DFT results

r²SCAN predicts that HoPtSb (F-43m) has a stiffness coefficient c11 of 182 GPa, a stiffness coefficient c12 of 76.6 GPa and a stiffness coefficient c44 of 56.7 GPa.

r2SCAN+U and HSE06 predicts that CrMn2O6Ta (R3) has a stiffness coefficient c15 of -4.4 GPa.

r2SCAN+rVV10 and r2SCAN gives ordered CdTe0.75Se0.25 (Pmm2) a stiffness coefficient c11 of 67.9 GPa, a stiffness coefficient c12 of 27.8 GPa, a stiffness coefficient c13 of 39.7 GPa, a stiffness coefficient c22 of 68.3 GPa, a stiffness coefficient c23 of 39.7 GPa and a stiffness coefficient c33 of 55.0 GPa.

r2SCAN+rVV10 and r2SCAN gives ordered ZnTe0.25Se0.75 (R3m) a stiffness coefficient c11 of 108 GPa, a stiffness coefficient c12 of 43.4 GPa, a stiffness coefficient c13 of 37.2 GPa, a stiffness coefficient c33 of 116 GPa, a stiffness coefficient c44 of 24.5 GPa and a stiffness coefficient c14 of 10.1 GPa.

r²SCAN predicts that silver(I) fluorosulfate (AgSO3F) (P2_1) has a stiffness coefficient c44 of 5.2 GPa, a stiffness coefficient c55 of 5.8 GPa, a stiffness coefficient c66 of 11.7 GPa, a stiffness coefficient c15 of -1.1 GPa, a stiffness coefficient c25 of -2.3 GPa and a stiffness coefficient c35 of -1.1 GPa.

r²SCAN predicts that GeN4SiZn2 (I-42m) has a stiffness coefficient c11 of 297 GPa, a stiffness coefficient c12 of 175 GPa, a stiffness coefficient c13 of 151 GPa, a stiffness coefficient c33 of 311 GPa, a stiffness coefficient c44 of 146 GPa and a stiffness coefficient c66 of 183 GPa.

r²SCAN gives Cu2Se3SiTeZn (Cm) a stiffness coefficient c46 of -0.8 GPa.

r2SCAN and HSE06 gives Cu2GaLaO7Sr2 (Ima2) a stiffness coefficient c11 of 190 GPa, a stiffness coefficient c12 of 84.2 GPa, a stiffness coefficient c13 of 77.6 GPa, a stiffness coefficient c22 of 216 GPa, a stiffness coefficient c23 of 81.2 GPa and a stiffness coefficient c33 of 237 GPa.

r2SCAN+U and HSE06 gives CrIn2O6Sc (R3) a stiffness coefficient c11 of 326 GPa, a stiffness coefficient c12 of 160 GPa, a stiffness coefficient c13 of 127 GPa, a stiffness coefficient c33 of 248 GPa, a stiffness coefficient c44 of 89.8 GPa and a stiffness coefficient c14 of 3.2 GPa.

r2SCAN and HSE06 predicts that InIrMg2O6 (R3) has a stiffness coefficient c15 of -1.6 GPa.

r2SCAN+rVV10 and r2SCAN gives S4SnSr3 (Pmm2) a stiffness coefficient c11 of 96.8 GPa, a stiffness coefficient c12 of 18.6 GPa, a stiffness coefficient c13 of 44.9 GPa, a stiffness coefficient c22 of 122 GPa, a stiffness coefficient c23 of 17.8 GPa and a stiffness coefficient c33 of 88.4 GPa.

r²SCAN predicts that cubic yttrium oxide fluoride (F-43m) has a stiffness coefficient c11 of 304 GPa, a stiffness coefficient c12 of 82.2 GPa and a stiffness coefficient c44 of 56.3 GPa.

r2SCAN+rVV10 and r2SCAN predicts that Ag2BeSe4Sn (I-4) has a stiffness coefficient c16 of -0.6 GPa.

r²SCAN predicts that MgHfO3 (R3c) has a stiffness coefficient c11 of 315 GPa, a stiffness coefficient c12 of 125 GPa, a stiffness coefficient c13 of 101 GPa, a stiffness coefficient c33 of 273 GPa, a stiffness coefficient c44 of 102 GPa and a stiffness coefficient c14 of 4.6 GPa.

r²SCAN gives SrPbGeO4 (P212121) a stiffness coefficient c11 of 115 GPa, a stiffness coefficient c12 of 29.2 GPa, a stiffness coefficient c13 of 49.9 GPa, a stiffness coefficient c22 of 105 GPa, a stiffness coefficient c23 of 37.1 GPa and a stiffness coefficient c33 of 136 GPa.

r2SCAN+rVV10 and r2SCAN predicts that Ga2Se2Te (Cc) has a stiffness coefficient c44 of 19.6 GPa, a stiffness coefficient c55 of 19.1 GPa, a stiffness coefficient c66 of 16.9 GPa, a stiffness coefficient c15 of -1.5 GPa, a stiffness coefficient c25 of -0.7 GPa and a stiffness coefficient c35 of -1.4 GPa.

r2SCAN+rVV10 and r2SCAN gives ordered GeTe0.75Se0.25 (R3m) a stiffness coefficient c11 of 95.1 GPa, a stiffness coefficient c12 of 21.4 GPa, a stiffness coefficient c13 of 24.4 GPa, a stiffness coefficient c33 of 38.9 GPa, a stiffness coefficient c44 of 35.3 GPa and a stiffness coefficient c14 of 21.4 GPa.

r²SCAN gives BaSrSiO4 (P212121) a stiffness coefficient c44 of 43.3 GPa, a stiffness coefficient c55 of 48.5 GPa and a stiffness coefficient c66 of 44.1 GPa.

r2SCAN+U and HSE06 gives CoCrGaO4 (P4_122) a stiffness coefficient c11 of 318 GPa, a stiffness coefficient c12 of 108 GPa, a stiffness coefficient c13 of 159 GPa, a stiffness coefficient c33 of 267 GPa, a stiffness coefficient c44 of 106 GPa and a stiffness coefficient c66 of 53.9 GPa.

r2SCAN+U and PBEsol+U gives BiNiRhO6 (P42nm) a stiffness coefficient c11 of 202 GPa, a stiffness coefficient c12 of 154 GPa, a stiffness coefficient c13 of 133 GPa, a stiffness coefficient c33 of 369 GPa, a stiffness coefficient c44 of 81.5 GPa and a stiffness coefficient c66 of 158 GPa.

r²SCAN gives BeGe2N4Zn (I-4) a stiffness coefficient c16 of 0.5 GPa.

r2SCAN+U and HSE06 gives MoO6ScZr (P4_2nm) a stiffness coefficient c11 of 270 GPa, a stiffness coefficient c12 of 184 GPa, a stiffness coefficient c13 of 155 GPa, a stiffness coefficient c33 of 388 GPa, a stiffness coefficient c44 of 95.8 GPa and a stiffness coefficient c66 of 193 GPa.

r2SCAN+rVV10 and PBEsol+U gives ZnMnGa4Se8 (C2) a stiffness coefficient c46 of 0.0 GPa.

r²SCAN predicts that Na2O8Si3Zn (P2_1) has a stiffness coefficient c11 of 100 GPa, a stiffness coefficient c12 of 38.3 GPa, a stiffness coefficient c13 of 39.3 GPa, a stiffness coefficient c22 of 104 GPa, a stiffness coefficient c23 of 13.2 GPa and a stiffness coefficient c33 of 87.1 GPa.